Simulation summary

| crystal | symmetry | theory | ΔH_f [eV/atom] |
|---|---|---|---|
| Cs2TaOBr5 | I4mm | MACE-MPA-0 (machine-learned potential) | -1.8 |
| PbMgS₂ | Pmmn, No. 59 | DFT (LDA) | -1.1 |
| HfFeSb | P6₃mc, No. 186 | DFT-PBEsol | -0.4 |
| In₂Al₅P₅N₂ | R3m, No. 160 | DFT-r2SCAN | -0.5 |